First-principles data

tetragonal ordered Sc0.25Ga0.5Al0.25N in P-4m2, neutral vacant Sc site (Va_{Sc}), 32-atom host supercell by r²SCAN → total spin moment ms of the cell 0.999 μB, maximum local spin moment 0.191 μB
stephanite (Ag5SbS4), substitutional Ti on the Sb site (Ti_{Sb}), substitution level 1/4 by r²SCAN+D3(BJ) → total spin moment ms of the cell 1 μB, maximum local spin moment 0.641 μB
monoclinic indium digermanate, substitutional Re on the Ge site (Re_{Ge}), substitution level 1/8 by r²SCAN (remark: doubtful: the moment doesn't fit the electron count, so bands are partly filled on this k-mesh) → total spin moment ms of the cell 2.215 μB, maximum local spin moment 0.939 μB
TaRuFeAl in F-43m, neutral Al-on-Fe antisite, 32-atom cell by GGA-PBEsol (remark: doubtful) → total spin moment ms of the cell 0.107 μB, maximum local spin moment 0.024 μB
trigonal ordered In0.5Ga1.5NAs in P3m1, neutral vacant In site (Va_{In}), 32-atom host supercell by PBEsol+D3 (remark: doubtful: the moment doesn't fit the electron count, so bands are partly filled on this k-mesh) → total spin moment ms of the cell 0.555 μB, maximum local spin moment 0.126 μB
1T-platinum disulphide, substitutional Nb on the Pt site (Nb_{Pt}), substitution level 1/9 by OFR2 → total spin moment ms of the cell 0.997 μB, maximum local spin moment 0.479 μB
trigonal ordered Hg0.25Zn0.75S0.5Se0.5 in P3m1, neutral vacant Hg site (Va_{Hg}) (next to 4 Se), 48-atom host supercell by GGA-PBEsol (remark: doubtful) → total spin moment ms of the cell 0.256 μB, maximum local spin moment 0.046 μB
ReCl2Br2 in Immm, Se substituting for Cl, 1 in 12 by r²SCAN → total spin moment ms of the cell 1 μB, maximum local spin moment 1.496 μB
monoclinic ordered Mg0.125Cd0.125Zn0.75O in Pm, neutral vacant Zn site (Va_{Zn}) (site 1 of 6), 32-atom host supercell by GGA-PBEsol (remark: doubtful: the moment doesn't fit the electron count, so bands are partly filled on this k-mesh) → total spin moment ms of the cell 1.737 μB, maximum local spin moment 0.325 μB
rhombohedral Li8PtO6 in R-3, substitutional N on the O site (N_{O}), 4.17% N doping by r²SCAN+rVV10 → total spin moment ms of the cell 1 μB, maximum local spin moment 0.595 μB
InNbO3, neutral In antisite on the Nb site (In_{Nb}) in a sheet, 30-atom host supercell by GGA-PBEsol → total spin moment ms of the cell 2 μB
monoclinic Sn2Si5 in C2/m, substitutional Bi on the Si site (Bi_{Si}) (site 2 of 5), substitution level 1/30 by r²SCAN (remark: doubtful) → total spin moment ms of the cell 0.250 μB, maximum local spin moment 0.029 μB
orthorhombic SrGa2O4 (strontium gallate) in Ama2, neutral O self-interstitial (O_{i}), 42-atom host supercell by TASK → total spin moment ms of the cell 2 μB, maximum local spin moment 1.248 μB
Li2HgBr4 in P-42m, neutral Li vacancy, 28-atom cell by r²SCAN → total spin moment ms of the cell 1 μB, maximum local spin moment 0.151 μB
CuAu-ordered copper indium disulfide, substitutional Ru on the In site (Ru_{In}), substitution level 1/8 by GGA-PBEsol (remark: doubtful) → total spin moment ms of the cell 0.407 μB, maximum local spin moment 0.188 μB
4H-zinc monosulfide in P63mc, substitutional Ni on the Zn site (Ni_{Zn}) (site 2 of 2), substitution level 1/16 by HSE → total spin moment ms of the cell 2 μB, maximum local spin moment 1.421 μB
trigonal MnFeSi in P3m1, neutral Si antisite on the Fe site (Si_{Fe}) (next to 2 Mn and 6 Si), 36-atom host supercell by MS1 (remark: not the ground state) → total spin moment ms of the cell 14 μB, maximum local spin moment 2.345 μB
monoclinic Na2In2SiS6 in Cc, substitutional Sb on the S site (Sb_{S}) (site 1 of 6), substitution level 1/24 by GGA-PBEsol → total spin moment ms of the cell 1 μB, maximum local spin moment 0.398 μB
tetragonal KAlSiO4 in I-4, substitutional Pb on the Al site (Pb_{Al}), substitution level 1/4 by mBJ → total spin moment ms of the cell 1 μB, maximum local spin moment 0.185 μB
tetragonal Sc3CoIn2 in P4/mmm, neutral vacant Co site (Va_{Co}), 24-atom host supercell by GGA-PBEsol (remark: doubtful) → total spin moment ms of the cell 0.354 μB
CaZrTi2O7 in C2, P substituting for O (site 3 of 4), 1 in 21 by LDA → total spin moment ms of the cell 1 μB, maximum local spin moment 0.838 μB
monoclinic Mg3Pb4S3Se4 in Cm, substitutional As on the Se site (As_{Se}) (site 4 of 4), substitution level 1/12 by LDA (remark: doubtful: the moment doesn't fit the electron count, so bands are partly filled on this k-mesh) → total spin moment ms of the cell 0.534 μB, maximum local spin moment 0.166 μB
monoclinic ordered Ga0.5Al0.5As0.875Sb0.125 in Cm, neutral vacant As site (Va_{As}) (site 3 of 7), 32-atom host supercell by SCAN+rVV10 (remark: doubtful: the moment doesn't fit the electron count, so bands are partly filled on this k-mesh) → total spin moment ms of the cell 0.890 μB, maximum local spin moment 0.074 μB
cubic GdCu4In in F-43m, neutral Cu antisite on the In site (Cu_{In}), 24-atom host supercell by BEEF-vdW (remark: doubtful) → total spin moment ms of the cell 28.69 μB, maximum local spin moment 6.787 μB